Calculated properties

TiNbMo2 (space group No. 44), uniaxial [100] strain of +1.6% by r2SCAN meta-GGA -> calculated band-gap energy 0.00 eV
Ta5TiC3Si3 (space group No. 8), (001) in-plane biaxial strain of -2.25% by r2SCAN meta-GGA -> calculated band-gap energy 0.00 eV
low quartz (silicon(IV) oxide) by DFT (PBEsol) -> calculated band-gap energy 5.72 eV [experiment: band gap 8.9 eV (hexagonal, direct)]
SbAsN2, sheet, biaxially strained in plane by +2.25% by HSE06@PBE -> calculated band-gap energy 2.60 eV
SbTaAs2I2 (space group P-6m2) by PBE+D3(BJ) -> calculated band-gap energy 0.00 eV
Ta2Si3C2Ge3 (space group No. 44) by DFT (PBE) -> calculated band-gap energy 0.00 eV
indium monophosphide, (001) in-plane biaxial strain of -1.5% by GW (G0W0 from PBE) -> calculated band-gap energy 0.96 eV [experiment: unstrained InP (cubic (-43m), F-43m): band gap 1.35 eV]
Ga4TeSe3 (space group P3m1) by PBE0@PBE -> calculated band-gap energy 1.86 eV